Calculated properties

HfSn3O8 (P2/m), bands: hse06, direction: fastest, kelvin: 300, field: 300, length: 50; ensemble Monte Carlo (on r2SCAN's valleys corrected by HSE06); average electron velocity over the first 50 nm at 300 kV/cm 2.07 10⁷ cm/s; electron mobility parallel to the electric field (Monte Carlo) 280 cm²/Vs
CuO (Pnma); r2SCAN+U; magnetization M 0.00 μ_B/atom
beta-GaO(OH) (Pmn2_1); HSE06; electron density-of-states effective mass (HSE06) 0.32 m_e; n-type Fermi surface complexity factor Nv*K* from HSE06 1; effective mass m* of electrons along the axis of smallest mass from the HSE06 hybrid functional 0.30 m_e; HSE06 electron effective mass along the heaviest direction 0.35 m_e; assured HSE06 conduction-band complexity factor 1; assured electron density-of-states effective mass (HSE06) 0.32 m_e
KNb3O6(SeO3)2 (R32); r2SCANh; electronic dielectric constant 3.68; frequency of the softest optical mode at the Brillouin-zone center 80 cm^-1; max. Gamma-point phonon frequency (incl. LO/TO splitting) 941 cm^-1